Q: What does r2SCAN with HSE06 band edges give for c-BN(110) with a CuAl overlayer (remark: this method failed its lab check)?
A: The n-type Schottky barrier is 2.70 eV and the p-type Schottky barrier is 3.08 eV.

Task: estimate the r2SCAN with HSE06 band edges result for AlSb(001) with a SrGe overlayer (remark: this method failed its lab check).
Answer: n-type Schottky barrier 0.79 eV and p-type Schottky barrier 0.78 eV

Task: estimate the r2SCAN+rVV10 with HSE06 band edges result for W(110) in contact with rock salt-type ScN(001).
Answer: n-type Schottky barrier -0.21 eV

Task: estimate the r2SCAN with HSE06 band edges result for diamond(111) with a Ru₂B₃ overlayer (remark: this method failed its lab check).
Answer: n-type Schottky barrier 4.54 eV and p-type Schottky barrier 0.75 eV

Task: estimate the r2SCAN with HSE06 band edges result for Si(001) with an Y₅Si₃ overlayer, with La segregated at the interface (remark: this method failed its lab check).
Answer: n-type Schottky barrier 0.15 eV and p-type Schottky barrier 0.96 eV

Q: What does r2SCAN with HSE06 band edges give for HfSi2 on c-BN(001) (remark: this method failed its lab check)?
A: The n-type Schottky barrier is 4.20 eV and the p-type Schottky barrier is 1.58 eV.

Q: What does r2SCAN with HSE06 band edges give for H-terminated diamond(110) with a GdB₆ overlayer (remark: this method failed its lab check; 4f levels left out)?
A: The n-type Schottky barrier is 4.28 eV and the p-type Schottky barrier is 1.02 eV.

Task: estimate the r2SCAN with HSE06 band edges result for 3C-SiC(001) with a PdGa₅ overlayer (remark: this method failed its lab check).
Answer: n-type Schottky barrier 0.59 eV and p-type Schottky barrier 1.64 eV

Task: estimate the r2SCAN with HSE06 band edges result for BeTe(110) with a NbO overlayer (remark: this method failed its lab check).
Answer: n-type Schottky barrier 2.03 eV and p-type Schottky barrier 0.37 eV

Q: What does HSE06 give for Sb substituting for Si at the C54-TiSi₂(311)/Si(111) interface (areal density 1.3 × 10¹⁴ cm⁻²) (remark: an idealized interface; the same calculation in r2SCAN failed its lab check)?
A: The electron injection barrier at the contact is 0.28 eV and the hole Schottky barrier height is 0.87 eV.

Q: What does r2SCAN with HSE06 band edges give for AlGaN₂(0001̄) with a NbRh overlayer (remark: this method failed its lab check)?
A: The n-type Schottky barrier is 1.49 eV and the p-type Schottky barrier is 2.70 eV.

Q: What does r2SCAN with HSE06 band edges give for OsB2 on ZnO(000-1) (remark: this method failed its lab check)?
A: The n-type Schottky barrier is 0.07 eV and the p-type Schottky barrier is 2.42 eV.

Task: estimate the r2SCAN with HSE06 band edges result for AlGaAs₂(110) with a TaMoN overlayer (remark: this method failed its lab check).
Answer: n-type Schottky barrier 0.87 eV and p-type Schottky barrier 0.87 eV

Q: What does r2SCAN+rVV10 with HSE06 band edges give for Ru(0001) in contact with lithium niobate-type LiNbO₃(112̄0)?
A: The n-type Schottky barrier is 1.28 eV.

Q: What does r2SCAN with HSE06 band edges give for TaMoN on SiGe(110) (remark: this method failed its lab check)?
A: The n-type Schottky barrier is 0.63 eV and the p-type Schottky barrier is 0.41 eV.

Q: What does r2SCAN+rVV10 with HSE06 band edges give for P63/mmc PtSb(10-10) on P63cm YInO3(11-20) (remark: this method failed a lab check: a barrier's change between two metals on one substrate)?
A: The n-type Schottky barrier is 0.48 eV and the p-type Schottky barrier is 3.09 eV.

Q: What does r2SCAN with HSE06 band edges give for c-BN(001) with a Ta₃B₄ overlayer (remark: this method failed its lab check)?
A: The n-type Schottky barrier is 3.01 eV and the p-type Schottky barrier is 2.77 eV.

Q: What does r2SCAN with hybrid band edges give for an a-Tb₀.₉Sc₀.₁O₁.₅/4H-SiC stack (remark: a learned potential made the glass; this method failed a lab check: barrier for electrons; 4f levels left out)?
A: The ΔE_c (barrier for electrons) is -0.292 eV.

Task: estimate the r2SCAN+rVV10 with HSE06 band edges result for ScPt(110) deposited on ZnSnAs₂(110) (remark: this method failed a lab check: a barrier's change between two metals on one substrate).
Answer: n-type Schottky barrier -0.07 eV and p-type Schottky barrier 0.71 eV

Q: What does r2SCAN+rVV10 with HSE06 band edges give for NiTe₂(0001) deposited on Ta₃I₇(001) (remark: this method failed a lab check: a barrier's change between two metals on one substrate)?
A: The n-type Schottky barrier is 0.35 eV and the p-type Schottky barrier is 0.89 eV.

Task: estimate the r2SCAN with HSE06 band edges result for Y3Au2 on SiGe(110) (remark: this method failed its lab check).
Answer: n-type Schottky barrier 0.64 eV and p-type Schottky barrier 0.40 eV

Task: estimate the r2SCAN+rVV10 with HSE06 band edges result for Ta₂C(0001) deposited on La₂Si₂O₇(011) (remark: this method failed a lab check: a barrier's change between two metals on one substrate).
Answer: n-type Schottky barrier 2.14 eV and p-type Schottky barrier 4.81 eV

Q: What does r2SCAN+rVV10 with HSE06 band edges give for Fm-3m Co2MnGe(100) on I41/amd Mg2NF(001) (remark: this method failed a lab check: a barrier's change between two metals on one substrate)?
A: The n-type Schottky barrier is 1.25 eV and the p-type Schottky barrier is 2.42 eV.

Task: estimate the r2SCAN with hybrid band edges result for amorphous Hf0.6Ti0.4O2 on monolayer MoSe2 (remark: a learned potential made the glass; this method failed its lab check).
Answer: ΔE_c (barrier for electrons) 0.868 eV and ΔE_v (barrier for holes) 2.665 eV